Relaxed structures from a DFT study of AlI3 adsorbed on Al/Sc-terminated Al3Sc(111) precovered with 2.5 Me-amd per nm²

They can include metastable forms and reference structures, such as a clean host or a free molecule. Learned potentials proposed many of the starting structures, and made any amorphous part.

A slab (Al85C20H45I3N10Sc28), relaxed in rev-vdW-DF2 with the first 56 atoms held:
191
Lattice="15.3199 0 0 -7.66 13.2674 0 0 0 27.5" pbc="T T F"
Sc 0 0 6
Al 7.66 0 6
Al 2.736 0.948 6
Al 10.396 0.948 6
Sc 5.471 1.895 6
Al 13.131 1.895 6
Al 0.547 2.843 6
Al 8.207 2.843 6
Al 3.283 3.791 6
Sc 10.943 3.791 6
Al -1.641 4.738 6
Al 6.019 4.738 6
Sc 1.094 5.686 6
Al 8.754 5.686 6
Al -3.83 6.634 6
Al 3.83 6.634 6
Al -1.094 7.581 6
Sc 6.566 7.581 6
Al 1.641 8.529 6
Al 9.301 8.529 6
Sc -3.283 9.477 6
Al 4.377 9.477 6
Al -0.547 10.424 6
Al 7.113 10.424 6
Al -5.471 11.372 6
Sc 2.189 11.372 6
Al -2.736 12.32 6
Al 4.924 12.32 6
Al 6.019 0.316 8.364
Al 13.678 0.316 8.364
Al 1.094 1.264 8.364
Sc 8.754 1.264 8.364
Al 3.83 2.211 8.364
Al 11.49 2.211 8.364
Sc -1.094 3.159 8.364
Al 6.566 3.159 8.364
Al 1.641 4.107 8.364
Al 9.301 4.107 8.364
Sc 4.377 5.054 8.364
Al 12.037 5.054 8.364
Al -0.547 6.002 8.364
Al 7.113 6.002 8.364
Al 2.189 6.95 8.364
Sc 9.848 6.95 8.364
Al -2.736 7.897 8.364
Al 4.924 7.897 8.364
Sc 0 8.845 8.364
Al 7.66 8.845 8.364
Al -4.924 9.793 8.364
Al 2.736 9.793 8.364
Al -2.189 10.74 8.364
Sc 5.471 10.74 8.364
Al 0.547 11.688 8.364
Al 8.207 11.688 8.364
Sc -4.377 12.636 8.364
Al 3.283 12.636 8.364
Al 4.338 0.607 10.702
Sc 12.044 0.648 10.692
Al -0.54 1.562 10.749
Al 7.131 1.587 10.692
Sc 2.195 2.537 10.731
Al 9.825 2.519 10.73
Al 4.925 3.529 10.656
Al 12.59 3.471 10.696
Al 2.721 5.38 10.731
Al 10.382 5.386 10.735
Sc -2.162 6.319 10.749
Al 8.17 7.259 10.742
Al -4.379 8.181 10.727
Sc 3.317 8.212 10.698
Al -1.654 9.183 10.728
Al 5.49 6.337 10.767
Al 0.583 7.271 10.76
Sc 8.731 10.087 10.761
Al -3.854 11.059 10.774
Al 3.757 11.082 10.784
Al 6.556 12.028 10.759
Al -6.045 12.952 10.777
Al -0.016 4.387 10.868
Sc 7.648 4.443 10.852
Al 5.979 9.235 10.893
Al 1.098 10.119 10.891
Al 1.629 12.944 10.874
Sc -1.126 12.018 10.955
Sc 5.47 1.936 12.895
Sc 10.954 3.735 13.026
Al 3.473 3.842 12.967
Al 3.822 6.51 12.986
Al -1.019 7.735 12.991
Al 9.366 8.327 12.956
Al 2.758 0.933 13.079
Al 10.424 0.971 13.08
Al 13.194 1.977 13.079
Al 8.212 2.77 13.113
Al 11.434 6.518 13.07
Al 1.693 8.49 13.068
Al -5.477 11.419 13.059
Al 4.924 12.246 13.075
Al 0.547 2.767 13.182
Al -1.7 4.679 13.19
Sc -3.3 9.475 13.236
Al 4.276 9.551 13.232
Al 7.081 10.486 13.21
Sc 15.277 0 13.3
Al 7.614 0.141 13.317
Sc 1.052 5.606 13.274
Sc 6.516 7.659 13.267
Al -0.542 10.374 13.298
Al 6.037 4.749 13.521
Al 8.767 5.661 13.54
Al -2.846 12.41 13.476
Sc 2.118 11.458 13.679
N 7.157 9.324 14.928
N 0.996 3.757 14.951
N -0.789 5.224 14.969
N 4.96 8.592 14.969
H 9.213 9.76 15.044
Al 12.11 0.672 15.11
H 2.812 2.701 15.116
H -2.164 6.79 15.119
H 3.054 7.713 15.146
N 0.217 10.661 15.188
N 0.445 12.971 15.229
H 8.864 1.649 15.445
H 0.386 8.58 15.378
N -3.334 10.037 15.41
N -2.92 12.31 15.435
H 5.056 1.109 15.475
N 6.309 4.857 15.501
N 8.56 5.462 15.518
H -3.867 8.021 15.476
C 6.09 8.895 15.64
C 0.103 4.484 15.655
H 4.241 4.755 15.661
H 10.502 6.194 15.681
C 8.391 9.468 15.714
C 2.018 3.088 15.774
C -1.637 6.099 15.79
C 3.883 8.022 15.798
C 0.221 11.825 15.881
C 0.193 9.45 16.021
C 8.38 0.883 16.068
C -3.249 11.186 16.086
C 4.705 0.313 16.154
C 7.469 5.023 16.156
H 8.664 8.514 16.192
C -3.65 8.84 16.181
I -7.454 13.095 16.195
H 1.59 2.229 16.316
C 5.121 4.526 16.28
C 9.755 5.712 16.325
H 4.226 7.133 16.348
H -2.388 5.516 16.351
H 3.682 0.582 16.477
H 7.453 1.322 16.475
H 5.067 3.452 16.543
H 2.479 3.789 16.484
H -1.037 6.705 16.488
H 3.491 8.775 16.502
H -0.791 9.302 16.497
H 8.296 10.269 16.465
I 3.638 11.636 16.536
H 10.212 4.781 16.704
H -2.812 8.511 16.825
H -4.542 8.954 16.819
H 0.975 9.484 16.797
H 9.073 0.641 16.886
H 5.37 0.327 17.034
I 12.013 2.409 17.136
C 6.221 8.675 17.124
C 0.143 4.493 17.161
H 5.043 5.117 17.209
H 9.55 6.381 17.18
H 6.793 7.753 17.329
C 0.022 11.815 17.373
H 0.399 3.495 17.536
H 0.902 5.202 17.536
C 7.573 4.665 17.622
H -0.826 4.767 17.584
H 5.25 8.598 17.616
H 6.765 9.512 17.578
C -3.589 11.227 17.558
H -0.69 11.034 17.663
H -4.687 11.241 17.675
H -0.347 12.78 17.731
H 8.538 4.18 17.824
H 6.777 3.981 17.932
H 0.978 11.613 17.882
H -3.208 10.344 18.088
H -3.2 12.119 18.056
H 7.52 5.558 18.269

A slab (Al85C20H45I3N10Sc28), relaxed in rev-vdW-DF2 with the first 56 atoms held:
191
Lattice="15.3199 0 0 -7.66 13.2674 0 0 0 27.5" pbc="T T F"
Sc 0 0 6
Al 7.66 0 6
Al 2.736 0.948 6
Al 10.396 0.948 6
Sc 5.471 1.895 6
Al 13.131 1.895 6
Al 0.547 2.843 6
Al 8.207 2.843 6
Al 3.283 3.791 6
Sc 10.943 3.791 6
Al -1.641 4.738 6
Al 6.019 4.738 6
Sc 1.094 5.686 6
Al 8.754 5.686 6
Al -3.83 6.634 6
Al 3.83 6.634 6
Al -1.094 7.581 6
Sc 6.566 7.581 6
Al 1.641 8.529 6
Al 9.301 8.529 6
Sc -3.283 9.477 6
Al 4.377 9.477 6
Al -0.547 10.424 6
Al 7.113 10.424 6
Al -5.471 11.372 6
Sc 2.189 11.372 6
Al -2.736 12.32 6
Al 4.924 12.32 6
Al 6.019 0.316 8.364
Al 13.678 0.316 8.364
Al 1.094 1.264 8.364
Sc 8.754 1.264 8.364
Al 3.83 2.211 8.364
Al 11.49 2.211 8.364
Sc -1.094 3.159 8.364
Al 6.566 3.159 8.364
Al 1.641 4.107 8.364
Al 9.301 4.107 8.364
Sc 4.377 5.054 8.364
Al 12.037 5.054 8.364
Al -0.547 6.002 8.364
Al 7.113 6.002 8.364
Al 2.189 6.95 8.364
Sc 9.848 6.95 8.364
Al -2.736 7.897 8.364
Al 4.924 7.897 8.364
Sc 0 8.845 8.364
Al 7.66 8.845 8.364
Al -4.924 9.793 8.364
Al 2.736 9.793 8.364
Al -2.189 10.74 8.364
Sc 5.471 10.74 8.364
Al 0.547 11.688 8.364
Al 8.207 11.688 8.364
Sc -4.377 12.636 8.364
Al 3.283 12.636 8.364
Sc 12.068 0.602 10.715
Al -0.524 1.586 10.746
Al 9.889 2.516 10.733
Al 0.007 4.402 10.695
Al 2.719 5.404 10.73
Sc -2.175 6.335 10.719
Al 0.542 7.276 10.714
Al -4.421 8.175 10.746
Al 6.027 9.145 10.727
Al -1.683 9.17 10.721
Sc 8.742 10.128 10.732
Al 3.792 11.05 10.721
Al -3.814 11.05 10.691
Al -6.01 12.983 10.702
Al 4.388 0.645 10.788
Al 7.065 1.565 10.761
Sc 2.213 2.556 10.761
Al 12.622 3.45 10.765
Sc 7.643 4.388 10.791
Al 10.386 5.373 10.765
Al 5.47 6.335 10.761
Al 8.216 7.255 10.758
Al 1.046 10.049 10.844
Sc -1.102 12.004 10.848
Al 6.537 11.958 10.848
Al 1.61 13.001 10.794
Al 4.9 3.537 10.868
Sc 3.291 8.205 10.865
Al -1.67 4.743 12.945
Al -5.341 11.464 12.863
Al 2.749 0.861 13.05
Al 10.45 0.984 13.042
Al 8.315 2.63 13.033
Al 4.544 9.619 13.02
Al 13.184 1.91 13.121
Al 0.497 2.882 13.123
Sc 0.984 5.712 13.054
Al 8.782 5.729 13.112
Al 11.437 6.624 13.106
Al -1.134 7.663 13.096
Al 9.277 8.468 13.065
Sc 2.123 11.412 13.142
Sc 10.992 3.793 13.217
Al 3.184 3.951 13.219
Al 5.956 4.844 13.187
Sc 6.58 7.602 13.238
Sc -3.37 9.456 13.197
Al -0.686 10.338 13.157
Al 7.143 10.417 13.247
Al 4.875 12.309 13.246
Sc -7.615 13.235 13.153
Sc 5.438 2.019 13.277
Al 1.589 8.491 13.335
Al 7.574 0.02 13.385
Al -2.811 12.373 13.549
Al 3.774 6.617 13.563
N 1.747 9.894 14.681
C 0.492 10.711 14.848
N 0.799 12.184 14.779
N 3.763 3.131 15.024
N 5.996 3.736 14.952
H -5.942 10.673 15.029
N 7.495 11.631 14.956
H 8.058 4.143 15.067
H 1.838 2.296 15.178
N 5.362 12.53 15.184
Al -2.06 3.663 15.268
H 11.136 0.12 15.413
N -3.55 9.824 15.388
N 4.05 6.718 15.515
N 6.253 7.449 15.45
H -3.763 7.735 15.499
H 8.286 7.943 15.542
N -3.014 12.085 15.489
H 3.533 9.218 15.566
H 5.477 0.708 15.749
C 4.899 3.407 15.677
C 7.217 3.943 15.745
H 2.251 5.682 15.666
C 8.704 11.23 15.698
C 6.47 12.083 15.747
H 9.009 0.656 15.84
C 2.611 2.715 15.837
I -0.701 6.164 15.848
C 2.615 9.755 15.856
C 0.998 12.898 16.05
C 4.323 13.096 16.047
C 5.16 7.14 16.146
H -0.549 9.243 16.058
C -0.252 10.302 16.11
C -3.425 10.949 16.087
H -6.063 12.111 16.07
C 7.442 7.789 16.229
C -3.859 8.612 16.156
H -1.149 10.912 16.23
H 7.481 3.054 16.339
I 10.809 4.019 16.35
C 2.931 6.246 16.321
H 2.923 10.73 16.264
C -2.722 13.222 16.348
H 2.159 3.563 16.372
H 7.128 4.818 16.41
H -4.894 8.605 16.546
H 8.481 10.559 16.541
H 12.34 0.727 16.573
H 2.866 1.928 16.56
H 0.059 12.982 16.625
H 2.131 9.184 16.669
H 1.738 12.417 16.707
H 4.029 0.429 16.757
H 2.334 7.063 16.763
H 7.317 8.721 16.813
H 3.959 12.366 16.786
H 7.736 6.986 16.932
H -3.16 8.46 16.996
H 0.372 10.436 17.012
H 3.242 5.567 17.132
I -0.757 2.435 17.179
C 4.997 3.335 17.18
C 6.61 12.007 17.245
H -2.065 12.958 17.197
H 5.636 2.494 17.497
H 5.472 4.248 17.565
H 6.565 10.947 17.555
C -3.708 10.968 17.573
H 7.574 12.409 17.579
H 4.021 3.226 17.658
C 5.162 7.301 17.651
H 5.824 12.556 17.765
H 5.588 8.28 17.919
H -4.446 10.208 17.851
H -4.08 11.946 17.903
H 5.799 6.545 18.142
H 4.161 7.239 18.084
H -2.788 10.754 18.145

A slab (Al85C20H45I3N10Sc28), relaxed in rev-vdW-DF2 with the first 56 atoms held:
191
Lattice="15.3199 0 0 -7.66 13.2674 0 0 0 27.5" pbc="T T F"
Sc 0 0 6
Al 7.66 0 6
Al 2.736 0.948 6
Al 10.396 0.948 6
Sc 5.471 1.895 6
Al 13.131 1.895 6
Al 0.547 2.843 6
Al 8.207 2.843 6
Al 3.283 3.791 6
Sc 10.943 3.791 6
Al -1.641 4.738 6
Al 6.019 4.738 6
Sc 1.094 5.686 6
Al 8.754 5.686 6
Al -3.83 6.634 6
Al 3.83 6.634 6
Al -1.094 7.581 6
Sc 6.566 7.581 6
Al 1.641 8.529 6
Al 9.301 8.529 6
Sc -3.283 9.477 6
Al 4.377 9.477 6
Al -0.547 10.424 6
Al 7.113 10.424 6
Al -5.471 11.372 6
Sc 2.189 11.372 6
Al -2.736 12.32 6
Al 4.924 12.32 6
Al 6.019 0.316 8.364
Al 13.678 0.316 8.364
Al 1.094 1.264 8.364
Sc 8.754 1.264 8.364
Al 3.83 2.211 8.364
Al 11.49 2.211 8.364
Sc -1.094 3.159 8.364
Al 6.566 3.159 8.364
Al 1.641 4.107 8.364
Al 9.301 4.107 8.364
Sc 4.377 5.054 8.364
Al 12.037 5.054 8.364
Al -0.547 6.002 8.364
Al 7.113 6.002 8.364
Al 2.189 6.95 8.364
Sc 9.848 6.95 8.364
Al -2.736 7.897 8.364
Al 4.924 7.897 8.364
Sc 0 8.845 8.364
Al 7.66 8.845 8.364
Al -4.924 9.793 8.364
Al 2.736 9.793 8.364
Al -2.189 10.74 8.364
Sc 5.471 10.74 8.364
Al 0.547 11.688 8.364
Al 8.207 11.688 8.364
Sc -4.377 12.636 8.364
Al 3.283 12.636 8.364
Al -0.552 1.563 10.729
Al 9.829 2.542 10.713
Sc 2.179 2.556 10.704
Al 4.955 3.461 10.731
Al 12.579 3.465 10.699
Al 10.389 5.391 10.745
Sc -2.172 6.313 10.746
Al 8.169 7.272 10.749
Al -4.387 8.175 10.732
Al -1.659 9.173 10.723
Al 1.066 10.082 10.733
Al -3.851 11.042 10.742
Al 3.831 11.055 10.677
Al 6.565 12.017 10.744
Al 1.626 12.964 10.704
Al 4.35 0.614 10.814
Sc 12.025 0.634 10.751
Al 7.124 1.584 10.809
Sc 7.652 4.471 10.799
Al 2.739 5.377 10.76
Al 5.477 6.326 10.79
Al 0.576 7.259 10.754
Sc 3.301 8.218 10.753
Sc 8.737 10.095 10.757
Al -6.038 12.96 10.753
Al -0.021 4.391 10.867
Al 5.996 9.212 10.881
Sc -1.117 12.01 10.937
Al -0.998 7.726 12.948
Al 2.652 0.965 13.014
Al 8.301 2.841 13.003
Al 3.491 3.784 12.988
Al 3.821 6.498 13.045
Al 9.367 8.352 12.969
Sc 2.209 11.378 12.965
Al 10.355 0.879 13.103
Al 13.234 1.948 13.056
Sc 10.982 3.711 13.083
Al 11.432 6.512 13.084
Al 1.62 8.56 13.135
Al -5.466 11.397 13.08
Al 4.899 12.221 13.126
Al 0.527 2.773 13.213
Al -1.689 4.698 13.171
Sc -3.274 9.44 13.222
Al 4.311 9.542 13.236
Al 7.09 10.49 13.227
Sc 7.612 13.265 13.212
Sc 5.535 1.779 13.276
Sc 1.072 5.617 13.266
Sc 6.525 7.654 13.29
Al -2.876 12.277 13.257
Al 0.128 13.261 13.284
Al 6.063 4.73 13.494
Al 8.79 5.66 13.535
Al -0.482 10.418 13.453
N 0.96 3.798 14.975
N -0.813 5.286 14.95
N 4.893 8.69 15.022
N 7.116 9.345 14.977
N 7.049 0.762 15.082
H -2.163 6.893 15.069
H 9.09 10.032 15.13
N -2.768 13.151 15.111
H 8.857 1.833 15.235
H 2.758 2.72 15.162
H 2.858 8.211 15.263
H -4.818 12.725 15.289
Al 12.724 0.15 15.406
N -2.717 9.568 15.394
N -0.603 10.493 15.406
H 1.281 11.414 15.445
N 6.311 4.869 15.485
N 8.539 5.555 15.522
H -4.537 8.564 15.475
H 4.239 4.775 15.597
C 0.068 4.549 15.655
C -1.626 6.215 15.749
H 10.459 6.344 15.681
C 6.05 8.894 15.674
C 5.963 0.353 15.771
C 1.982 3.151 15.813
C 8.323 9.588 15.779
C 8.111 1.38 15.9
C 3.769 8.261 15.872
C -3.953 12.892 15.943
I 11.738 2.696 16.041
C -1.649 9.99 16.073
C 0.591 10.9 16.136
C 7.442 5.134 16.16
H 8.73 8.652 16.189
C -3.805 8.996 16.173
C 5.103 4.592 16.253
C 9.69 5.923 16.342
H 3.93 7.259 16.3
I 15.282 0.054 16.374
H 1.55 2.328 16.405
H -2.376 5.674 16.351
H -0.993 6.839 16.403
H 8.644 0.64 16.52
H 7.714 2.184 16.54
H 2.463 3.879 16.484
H 3.466 0.475 16.6
H 5.04 3.538 16.59
H 1.142 10.049 16.573
H 8.122 10.307 16.589
H -3.822 11.985 16.558
H 3.597 8.995 16.677
H -3.477 8.177 16.842
H -4.337 9.746 16.791
H 10.143 5.055 16.852
H 0.384 11.628 16.939
H 4.997 5.244 17.137
H 9.434 6.68 17.107
C 6.143 8.595 17.148
C 0.088 4.593 17.161
C 5.924 0.47 17.278
H 5.603 7.675 17.4
I 3.915 12.101 17.419
H 0.791 5.361 17.53
H 7.174 8.499 17.495
H 5.454 1.418 17.591
H 0.4 3.626 17.569
H -0.904 4.823 17.56
C -1.617 9.856 17.579
H 6.928 0.442 17.711
C 7.5 4.931 17.659
H 5.67 9.423 17.705
H -2.327 12.926 17.717
H 8.466 4.494 17.945
H -1.548 8.792 17.861
H 6.708 4.264 18.014
H -2.544 10.238 18.031
H -0.769 10.375 18.034
H 7.405 5.886 18.202

A slab (Al85C20H45I3N10Sc28), relaxed in rev-vdW-DF2 with the first 56 atoms held:
191
Lattice="15.3199 0 0 -7.66 13.2674 0 0 0 27.5" pbc="T T F"
Sc 0 0 6
Al 7.66 0 6
Al 2.736 0.948 6
Al 10.396 0.948 6
Sc 5.471 1.895 6
Al 13.131 1.895 6
Al 0.547 2.843 6
Al 8.207 2.843 6
Al 3.283 3.791 6
Sc 10.943 3.791 6
Al -1.641 4.738 6
Al 6.019 4.738 6
Sc 1.094 5.686 6
Al 8.754 5.686 6
Al -3.83 6.634 6
Al 3.83 6.634 6
Al -1.094 7.581 6
Sc 6.566 7.581 6
Al 1.641 8.529 6
Al 9.301 8.529 6
Sc -3.283 9.477 6
Al 4.377 9.477 6
Al -0.547 10.424 6
Al 7.113 10.424 6
Al -5.471 11.372 6
Sc 2.189 11.372 6
Al -2.736 12.32 6
Al 4.924 12.32 6
Al 6.019 0.316 8.364
Al 13.678 0.316 8.364
Al 1.094 1.264 8.364
Sc 8.754 1.264 8.364
Al 3.83 2.211 8.364
Al 11.49 2.211 8.364
Sc -1.094 3.159 8.364
Al 6.566 3.159 8.364
Al 1.641 4.107 8.364
Al 9.301 4.107 8.364
Sc 4.377 5.054 8.364
Al 12.037 5.054 8.364
Al -0.547 6.002 8.364
Al 7.113 6.002 8.364
Al 2.189 6.95 8.364
Sc 9.848 6.95 8.364
Al -2.736 7.897 8.364
Al 4.924 7.897 8.364
Sc 0 8.845 8.364
Al 7.66 8.845 8.364
Al -4.924 9.793 8.364
Al 2.736 9.793 8.364
Al -2.189 10.74 8.364
Sc 5.471 10.74 8.364
Al 0.547 11.688 8.364
Al 8.207 11.688 8.364
Sc -4.377 12.636 8.364
Al 3.283 12.636 8.364
Sc 12.054 0.618 10.742
Al -0.543 1.611 10.685
Al 9.867 2.529 10.708
Al 12.618 3.467 10.695
Al 10.404 5.398 10.741
Sc -2.198 6.319 10.702
Al 5.494 6.302 10.75
Al 8.217 7.259 10.738
Al -4.402 8.205 10.746
Al 6.02 9.132 10.736
Al -3.853 11.034 10.742
Al 6.556 11.988 10.673
Al -6.01 12.946 10.674
Al 4.353 0.588 10.825
Al 7.131 1.569 10.76
Sc 2.217 2.551 10.765
Al 4.935 3.512 10.802
Al 0.023 4.417 10.777
Sc 7.73 4.414 10.839
Al 2.733 5.386 10.758
Al 0.512 7.294 10.775
Sc 3.278 8.219 10.811
Al -1.635 9.158 10.814
Al 1.105 10.147 10.766
Sc 8.71 10.113 10.785
Al 1.643 12.943 10.778
Al 3.872 11.051 10.853
Sc -1.113 11.991 10.857
Sc 15.303 0.006 12.918
Al 10.327 1.092 12.974
Al 13.23 1.913 13.039
Al -1.584 4.754 12.999
Al 6.006 4.783 13.04
Al 9.281 8.42 13.021
Al 1.445 8.589 13.048
Al 7.818 0.083 13.132
Al 2.608 0.892 13.061
Sc 11.04 3.82 13.062
Al 3.838 6.509 13.112
Al -3.864 6.693 13.069
Al -5.487 11.476 13.063
Sc 5.446 1.912 13.174
Al 0.567 2.798 13.183
Sc 1.051 5.7 13.229
Al -1.157 7.622 13.172
Sc 6.553 7.577 13.224
Al 4.488 9.505 13.161
Al 5.07 12.321 13.181
Sc -3.331 9.518 13.251
Sc 2.319 11.408 13.276
Al -2.813 12.331 13.272
Al 3.253 3.818 13.363
Al 8.255 2.885 13.535
Al 8.825 5.707 13.457
Al -0.536 10.462 13.543
Al 7.131 10.458 13.471
N 4.944 0.392 14.703
N 4.062 2.7 14.745
C 3.712 1.248 14.776
N 3.986 12.275 14.947
N 3.614 9.991 14.972
H 11.797 1.109 15.088
H 3.235 7.93 15.123
Al -0.385 3.895 15.399
N 8.849 5.508 15.436
N 6.487 8.011 15.411
H -5.113 9.6 15.43
N -3.034 9.873 15.421
N 7.23 10.21 15.429
N 8.421 3.211 15.494
H 6.084 5.96 15.494
H 9.466 7.496 15.456
N -0.78 10.385 15.493
H 8.069 12.124 15.532
C 3.753 11.147 15.65
H 8.402 1.127 15.668
H 1.247 10.786 15.658
C 11.778 0.234 15.753
H 4.442 4.45 15.849
C 3.281 8.81 15.779
H -1.082 12.918 15.79
C 2.81 0.843 15.931
H 1.864 1.396 15.908
I 12.182 4.341 15.858
H -5.079 13.035 15.864
C 5.589 0.091 15.981
C 4.481 3.359 15.994
C 8.669 4.373 16.122
C 6.805 9.116 16.088
C -1.932 10.1 16.126
C 9.341 6.673 16.17
C 6.059 6.831 16.166
C -4.29 9.716 16.155
C 7.607 11.388 16.209
H 12.716 0.247 16.333
C 8.456 2.008 16.324
H 5.516 3.106 16.293
I 0.888 6.082 16.342
H 2.305 8.902 16.273
C 0.377 10.671 16.32
H 10.924 0.367 16.434
H 5.025 6.907 16.547
H 4.054 8.617 16.534
H 5.728 0.994 16.595
H 10.323 6.476 16.635
H -2.659 12.637 16.579
H 6.747 11.888 16.691
H 3.799 3.119 16.828
H -4.295 8.826 16.807
H -4.53 10.61 16.761
H 3.273 1.026 16.918
H 9.392 1.941 16.904
H 8.646 7.024 16.949
H 0.274 11.615 16.891
H 7.61 1.952 17.03
H 6.718 6.594 17.018
H 0.606 9.862 17.036
H 8.352 11.161 16.991
C 3.616 11.224 17.15
H 2.728 11.812 17.431
I -0.286 2.304 17.497
C 8.747 4.368 17.63
C 6.716 9.17 17.598
C -1.917 10.024 17.634
H 3.535 10.243 17.62
H 4.482 11.751 17.577
H -1.309 9.159 17.949
H 6.34 10.143 17.941
H 9.692 3.91 17.967
H 6.067 8.387 18.004
H 7.716 9.044 18.047
H 7.925 3.777 18.056
H 8.702 5.375 18.053
H -2.915 9.906 18.061
H -1.459 10.921 18.076

A slab (Al85C20H45I3N10Sc28), relaxed in rev-vdW-DF2 with the first 56 atoms held:
191
Lattice="15.3199 0 0 -7.66 13.2674 0 0 0 27.5" pbc="T T F"
Sc 0 0 6
Al 7.66 0 6
Al 2.736 0.948 6
Al 10.396 0.948 6
Sc 5.471 1.895 6
Al 13.131 1.895 6
Al 0.547 2.843 6
Al 8.207 2.843 6
Al 3.283 3.791 6
Sc 10.943 3.791 6
Al -1.641 4.738 6
Al 6.019 4.738 6
Sc 1.094 5.686 6
Al 8.754 5.686 6
Al -3.83 6.634 6
Al 3.83 6.634 6
Al -1.094 7.581 6
Sc 6.566 7.581 6
Al 1.641 8.529 6
Al 9.301 8.529 6
Sc -3.283 9.477 6
Al 4.377 9.477 6
Al -0.547 10.424 6
Al 7.113 10.424 6
Al -5.471 11.372 6
Sc 2.189 11.372 6
Al -2.736 12.32 6
Al 4.924 12.32 6
Al 6.019 0.316 8.364
Al 13.678 0.316 8.364
Al 1.094 1.264 8.364
Sc 8.754 1.264 8.364
Al 3.83 2.211 8.364
Al 11.49 2.211 8.364
Sc -1.094 3.159 8.364
Al 6.566 3.159 8.364
Al 1.641 4.107 8.364
Al 9.301 4.107 8.364
Sc 4.377 5.054 8.364
Al 12.037 5.054 8.364
Al -0.547 6.002 8.364
Al 7.113 6.002 8.364
Al 2.189 6.95 8.364
Sc 9.848 6.95 8.364
Al -2.736 7.897 8.364
Al 4.924 7.897 8.364
Sc 0 8.845 8.364
Al 7.66 8.845 8.364
Al -4.924 9.793 8.364
Al 2.736 9.793 8.364
Al -2.189 10.74 8.364
Sc 5.471 10.74 8.364
Al 0.547 11.688 8.364
Al 8.207 11.688 8.364
Sc -4.377 12.636 8.364
Al 3.283 12.636 8.364
Al 4.34 0.63 10.687
Al -0.567 1.569 10.708
Al 7.104 1.574 10.679
Al 4.92 3.544 10.709
Al 12.547 3.461 10.722
Al 2.743 5.378 10.714
Sc -2.138 6.321 10.706
Al 8.171 7.268 10.746
Al -4.332 8.198 10.735
Sc 3.32 8.226 10.725
Al -1.647 9.171 10.729
Al 1.088 10.118 10.724
Al 6.562 12.023 10.729
Al 1.597 12.947 10.733
Al -6.007 12.953 10.742
Sc 2.172 2.528 10.79
Al 9.807 2.478 10.825
Al -0.035 4.36 10.835
Sc 7.687 4.435 10.752
Al 10.386 5.426 10.8
Al 5.506 6.315 10.789
Al 0.542 7.323 10.785
Sc 8.746 10.091 10.801
Al -3.852 11.048 10.752
Al 3.802 11.089 10.754
Sc -1.146 12.003 10.836
Sc 12.011 0.611 10.886
Al 6.007 9.228 10.889
Sc 5.449 1.916 12.924
Al 3.857 6.515 13.011
Al -3.746 6.657 13.043
Al 9.403 8.302 13.01
Al 1.685 8.64 13.001
Sc 0.064 0.056 13.071
Al 7.643 0.126 13.082
Al 13.299 1.974 13.073
Al 8.046 2.818 13.098
Al 3.443 3.834 13.073
Al -1.751 4.695 13.093
Sc 1.1 5.726 13.118
Al -0.54 10.266 13.069
Al -5.424 11.449 13.071
Al 2.831 0.964 13.172
Sc 10.853 3.808 13.166
Al 4.347 9.604 13.188
Al 7.094 10.571 13.234
Sc 2.127 11.433 13.223
Al 10.303 0.967 13.294
Al 0.548 2.871 13.33
Al 6.008 4.771 13.264
Al -1.094 7.601 13.276
Sc 6.538 7.683 13.284
Sc -3.283 9.508 13.261
Al 8.655 5.704 13.392
Al 4.935 12.313 13.503
Al -2.733 12.39 13.488
N 10.399 2.301 14.711
N 0.639 4.256 14.693
N -0.229 6.568 14.697
C 9.172 3.165 14.816
N 9.535 4.618 14.765
C -0.59 5.114 14.785
N 7.157 9.407 14.94
N 4.94 8.718 14.958
H 2.972 7.988 15.105
H 9.205 9.892 15.081
H 5.72 0.962 15.443
N -3.196 10.005 15.423
H 0.387 11.251 15.425
N 2.44 11.695 15.394
N -2.554 12.228 15.42
N 4.697 12.191 15.445
H -3.745 7.987 15.551
C 6.09 8.943 15.63
H 6.776 12.211 15.596
H 12.091 1.515 15.69
H 2.321 3.459 15.688
H 0.305 8.338 15.697
C 8.377 9.602 15.745
H 10.125 6.346 15.802
C 3.823 8.198 15.768
I 1.635 0.414 15.876
C 11.163 2.053 15.942
C 1.476 4.134 15.9
C 0.109 7.28 15.94
H 8.037 1.724 15.96
C 8.3 2.792 16.01
H 7.367 3.378 16.012
H -1.713 3.706 15.986
C -1.455 4.775 15.993
C 9.851 5.303 16.028
H -2.386 5.366 15.977
C -2.897 11.121 16.096
C 1.199 11.473 16.137
C 3.545 11.961 16.093
C 5.434 0.177 16.164
H 1.908 5.1 16.213
C -3.502 8.821 16.228
C 5.903 12.372 16.245
H 4.085 7.258 16.279
H 8.671 8.675 16.261
H 1.005 6.879 16.441
H 11.456 2.98 16.456
H 3.487 8.948 16.503
H 8.252 10.407 16.487
H 10.696 4.849 16.57
H 13.645 0.123 16.665
H 10.599 1.431 16.66
H 0.916 3.704 16.749
H 8.981 5.326 16.71
H -0.721 7.252 16.669
H 0.883 12.365 16.709
H 6.302 0.039 16.831
H 4.582 0.562 16.75
H -2.643 8.497 16.842
H 1.266 10.613 16.83
H -0.94 4.976 16.949
H -4.365 8.971 16.901
H 8.818 2.97 16.971
C 6.229 8.625 17.095
H 5.98 11.659 17.081
H 6.784 7.679 17.225
H 5.265 8.515 17.595
H 6.8 9.405 17.618
C -2.954 11.12 17.603
C 3.543 12.005 17.604
H -3.973 10.876 17.944
H -2.286 10.348 18.015
H 3.964 11.074 18.022
H -2.681 12.081 18.044
H 2.536 12.124 18.014
H 4.17 12.826 17.979
Al 0.991 0.624 18.694
I 14.068 1.989 19.035
I 8.224 11.376 19.484
